DFT results

r²SCAN-D4/SMD//B3LYP-D4 gives the aqueous cleavage of the B-N bond of B(OH)2-NHSiH3 (a cluster model of SiBN) by OH⁻ (3 further explicit waters, etchant at 1 mol/L, associative path) (remark: this method missed its lab check; the change with temperature is unreliable) a lg(k/s⁻¹) per bond from Eyring theory at 80 °C and c(etchant) = 1 mol/L of 3.6.